DFT results

Zn diffusion along the (11-24)[1-100] symmetric tilt grain boundary in hcp Ru by DFT (PBEsol) (remark: the same calculation in r2SCAN missed its lab check) -> migration barrier of the Zn_Ru–V_Ru complex in the [1-100] direction 1.76 eV, migration barrier of the Zn_Ru–V_Ru complex in the [22-4-3] direction 1.81 eV, diffusion barrier of the Zn interstitial or interstitialcy along [1-100] 2.26 eV, diffusion barrier of the Zn interstitial or interstitialcy along [22-4-3] 1.92 eV